Computed values

DFT-r2SCAN predicts that Al₂CaPt₃ [P6/mmm, #191] has a density of states within about 0.2 eV of the Fermi level of 0.246 states/eV per atom, a Drude plasma energy (mean over directions) of 5.723 eV, a Drude plasma energy (in the basal plane) of 3.270 eV, a Drude plasma energy (along c) of 8.767 eV, a resistivity times mean free path, ρλ (mean over directions) of 15.78 10⁻¹⁶ Ω m² and a resistivity times mean free path, ρλ (in the basal plane) of 39.26 10⁻¹⁶ Ω m².

rev-vdW-DF2 gives HfRh₆Ta [P4/mmm, #123] (remark: doubtful: it includes the strain energy of another functional's geometry) a formation energy of -0.67 eV per atom.

DFT-r2SCAN gives AlBiInSb [Pmm2, #25] (biaxially strained by -2.4% in the (010) plane) a volume of 32.6 Å³ per atom.

HSEsol predicts that MnNi₁₀Sn [C2/m, #12] has a net magnetic moment of 0.93 μB per atom.